Formula & Symmetry & System & Theory & Remark & Result \\
\hline
aluminum arsenide & F-43m, no. 216 & substitutional Mg on the Al site at the As-core 90° Shockley partial, Burgers vector 1/6⟨112⟩, line along ⟨110⟩, glide plane (111), core structure: glide set, with the double-period reconstruction, one defect per 16.1 Å of line & r²SCAN & this method missed its lab check in Si; includes the potential of a charged line, which depends on the cell & binding energy to the dislocation (positive = attractive) at a Fermi level 0.78 eV above the VBM 0.80 eV; binding energy to the dislocation (positive = attractive) at a Fermi level 1.18 eV above the VBM 0.80 eV \\
free-standing (001) slab of antipolar orthorhombic (Pbca) ZrO2 with 6 cation layers & - & planes indexed in a 10.1 × 5.3 × 5.1 Å lattice, strained by +1.5% along both in-plane axes, bare surfaces & PBEsol on r²SCAN+rVV10 geometries & not checked against measurements; it may have no barrier to the lower form; only metastable & surface formation energy (mean of both faces, relative to the equally strained crystal) 1.57 J/m²; total energy referenced to the zero-strain bulk monoclinic phase (space group P21/c) 515.5 meV per cation; size of the vacuum-level shift from one face to the other 0.00 eV \\